Simulation summary

At the r2SCAN+U level, triclinic MgCo₂(PO₄)₂F₂ (#2) shows an elastic constant (C45) of -0.8 GPa, an elastic constant (C46) of -9.2 GPa and an elastic constant (C56) of 2.1 GPa. At the r2SCAN+U level, CuZnCoF6 (C2/c) shows an elastic constant (C46) of 0.9 GPa.